r2SCAN+rVV10 run on amorphous Si89N11 at 2.512 g/cm³ (remark: a learned potential made the glass) finished: specific heat capacity in the harmonic approximation at 500 K = 0.843 kJ/(kg K), specific heat capacity in the harmonic approximation at 600 K = 0.870 kJ/(kg K)
r2SCAN+rVV10 run on amorphous Nb19Ti6.1Al3.4Si2.2O69.3 (remark: a learned potential made the glass) finished: clamped-ion relative permittivity = 4.48, relative permittivity εr (static) = 21.7
r2SCAN+rVV10 run on amorphous Zr19.1Hf7.8La4.4Si2.7O65.9 (remark: a learned potential made the glass; this method failed its lab check; its conductivities tend to be low) finished: κ at 300 K in the Allen-Feldman model = 0.853 W m-1 K-1, thermal diffusivity a (T = 300 K) = 0.355 mm²/s
r2SCAN+rVV10 run on amorphous Si32Mg2O66 (remark: a learned potential made the glass) finished: average Born dynamical charge of magnesium = 1.97 e, average Born dynamical charge of oxygen = -1.59 e, average Born dynamical charge of silicon = 3.17 e
r2SCAN+rVV10 run on amorphous Ge44As20Te36 (remark: a learned potential made the glass) finished: density = 5.33 g/cm3
r2SCAN+rVV10 run on amorphous Si40.2O18.5N41.3 (remark: a learned potential made the glass; this method failed its lab check; its conductivities tend to be low) finished: Allen–Feldman κ at 100 K = 0.456 W m-1 K-1, Allen–Feldman κ at 150 K = 0.730 W m-1 K-1, Allen–Feldman κ at 200 K = 0.943 W m-1 K-1, Allen–Feldman κ at 250 K = 1.10 W m-1 K-1, Allen–Feldman κ at 400 K = 1.40 W m-1 K-1, Allen–Feldman κ at 500 K = 1.50 W m-1 K-1
r2SCAN+rVV10 run on amorphous Si15.4Y12.3Al10.8O53.5N8 (remark: a learned potential made the glass) finished: clamped-ion relative permittivity = 3.14, relative permittivity εr (static) = 10.3
r2SCAN+rVV10 run on amorphous germanium-selenium-sulfur (48 at.% Ge, 5 at.% Se and 47 at.% S) (remark: a learned potential made the glass) finished: clamped-ion relative permittivity = 9.41, relative permittivity εr (static) = 18.1